Simulation summary

We ran r²SCAN on the (101) orthorhombic FeHfSi surface (space group Pnma) and found that its r²SCAN adsorption energy of F is -2.731 eV.